Simulation summary

compound, space group, system, theory, remark, result
Al5P2Sb3, R3m, -, DD-PBE0, -, computed largest E_g near the Fermi energy 0.997 eV; computed ε(lowest unoccupied) − ε(highest occupied) 0.997 eV
orthorhombic ZrPdSi, Pnma, "substitutional In impurity at the Pd site, 1 in 8", HSE, -, computed ε(lowest unoccupied) − ε(highest occupied) 0.000 eV
orthorhombic Ru2Ge, Pnma, -, r²SCAN, -, ρ 11.04 g/cm3; nearest-neighbor distance averaged over all atoms 2.500 Å; lattice parameter along the a axis 5.355 Å; b lattice parameter 4.105 Å; c-axis length 7.523 Å; avg. distance from Ge to its 10 NNs 2.634 Å
Co4Si5, P21/m, "Ru substituting for Co (site 1 of 4), 1 in 16", r²SCAN, -, substitution energy 0.2 eV
triclinic CaMgP2TeSe5, P1, -, HSE06+D3, -, average nearest-neighbor distance for tellurium atoms 2.418 Å
monoclinic ScAg8Zn4, C2/m, "neutral Ag-site vacancy (12-fold site), 26-atom cell, from the pure elements", r²SCAN+rVV10+SOC, doubtful: it includes the strain energy of another functional's geometry, defect formation energy 1.0 eV
NaAlPb2O6, R3, "neutral Al-on-Pb antisite (site 2 of 2), 40-atom cell, from the pure elements", PBEsol+D3(BJ), doubtful: it includes the strain energy of another functional's geometry, defect formation energy -2.5 eV
NiAs-type TiSe, -, "substitutional Hf impurity at the Ti site, 1 in 18", GGA-PBEsol, -, density of states N(E) averaged over approximately E_F ± 0.4 eV 0.596 states/eV per atom
(11-20) rhombohedral Sc4IrCoNi2 surface, R-3m, 8.9 Å film, GAM, -, density of states N(E) averaged over approximately E_F ± 0.2 eV 0.671 states/eV per atom
rhombohedral Ba2AuO2I, R-3m, -, sX-LDA, -, "computed direct gap E_g,dir 3.519 eV"
Ga8N3P3Sb2, Pm, -, r²SCAN, -, computed ε(lowest unoccupied) − ε(highest occupied) 0.000 eV
trigonal VTe2, P-3m1, "substitutional Sn impurity at the vanadium site, 1 in 9", PBEsol+DMFT, -, maximum dynamically screened moment of a d shell in the paramagnetic state 1.540 Bohr magnetons; highest instantaneous on-site magnetic moment of the d electrons 2.328 Bohr magnetons
trigonal In2Bi2Se5, P-3m1, "neutral Se-site vacancy (next to 3 Bi), 36-atom cell, from the pure elements", vdW-DF3-opt1, -, defect formation energy 1.4 eV
orthorhombic RuCoRh, Pmm2, -, MACE-MPA-0 (machine-learned potential), -, average volume per atom 13 Å³/atom
trigonal Fe2Si, P-3m1, "substitutional Os impurity at the Fe site (next to 8 Fe), 1 in 24", DFT-LDA, -, density of states N(E) averaged over approximately E_F ± 0.4 eV 0.998 states/eV per atom; spin polarisation near the Fermi level -6.75 %; M_tot per cell 22.77 Bohr magnetons; highest spin magnetic moment among all atomic sites 2.512 Bohr magnetons
(100) orthorhombic Sc2Co2Zn surface, Immm, 7.9 Å film, GGA-PBEsol, -, density of states N(E) averaged over approximately E_F ± 0.2 eV 0.816 states/eV per atom
tetragonal Nb2Ir9Rh, P4/mmm, "substitutional Au impurity at the Ir site (site 2 of 4), 11.1% Au", HSE, -, density of states N(E) averaged over approximately E_F ± 0.4 eV 0.614 states/eV per atom
(001) monoclinic BaSn2Te3 surface, C2/c, 8.7 Å film, HSE, -, ionisation energy 4.8 eV
(110) orthorhombic InCu3O2 surface, Cmce, 11.4 Å film, HISS, -, "computed direct gap E_g,dir 1.376 eV"
tetragonal CeRhIn5, P4/mmm, "substitutional Co impurity at the Rh site, 1 in 4", GGA-PBEsol, -, "lattice parameter along the a axis 4.610 Å; c-axis length 7.429 Å; ⟨d_NN⟩ (dopant site, 8-fold coordination) 2.689 Å; change in average atomic volume -0.869 %"
tetragonal Ti2Ni2Sn, P4_2/mnm, "neutral Ti-site vacancy (7-fold site), 40-atom cell", HSE, -, density of states N(E) averaged over approximately E_F ± 0.4 eV 0.418 states/eV per atom
(10-10) trigonal ordered ZrNi2In0.5Ga0.5 surface, P-3m1, 10.8 Å film, r²SCAN, -, γ_surf 2.2 J/m2
monoclinic In2ZrTe3, C2/m, -, PET-OMat-S (machine-learned potential), -, bulk modulus B_0 28 GPa
triclinic Al2Ga4P5As, P1, -, GGA-PBEsol, -, bulk modulus B_0 83 GPa
tetragonal BaCoSi, P4/nmm, -, r²SCAN, -, magnetic moment 0.1 μB per atom
monoclinic Ga2AlP3, Pm, "neutral Ga-site vacancy (site 4 of 4), 24-atom cell", r²SCAN+D3(BJ)-ATM, "doubtful: the moment doesn't fit the electron count, so bands are partly filled on this k-mesh", M_tot per cell 1.406 Bohr magnetons; highest spin magnetic moment among all atomic sites 0.227 Bohr magnetons
rhombohedral Hf3N2, R-3c, -, GGA-PBEsol, -, average volume per atom 14 Å³/atom
rhombohedral Sc4PdCu2Ga, R-3m, -, PET-OMat-S (machine-learned potential), -, VRH shear modulus G 38.14 GPa; VRH-averaged elastic modulus E 100.3 GPa; single-crystal elastic constant C11 149.0 GPa; single-crystal elastic constant C12 68.01 GPa; single-crystal elastic constant C13 53.76 GPa; single-crystal elastic constant C33 162.6 GPa
tetragonal V2Rh9Al, P4/mmm, "substitutional Zn impurity at the Al site, 1 in 4", r²SCAN, -, density of states N(E) averaged over approximately E_F ± 0.4 eV 0.773 states/eV per atom
triclinic ordered Ga0.4Al0.6P0.5Sb0.5, P1, "neutral Al-site vacancy (site 4 of 6), 40-atom cell", r²SCAN+D4, -, computed ε(lowest unoccupied) − ε(highest occupied) 0.000 eV
monoclinic BaH2O7Cl2, C2/c, "substitutional Se impurity at the Cl site, 1 in 4", r²SCAN+D4, -, M_tot per cell 1 Bohr magnetons; highest spin magnetic moment among all atomic sites 0.215 Bohr magnetons
rhombohedral TiCrC, R3m, -, DFT-LDA, -, computed bandgap energy 0.0 eV